formula	space group	method	bulk modulus [GPa]
YScAlN3 (yttrium scandium aluminum nitride)	P3m1	DFT-LDA	215
TaAs (tantalum arsenide)	I4_1md	DFT (PBE)	179
Nb-V-Co-Cu compound NbVCo3Cu3	P-4m2	SevenNet-l3i5 (machine-learned potential)	216
BrNa2PRb2	P4mm	DFT (PBE)	14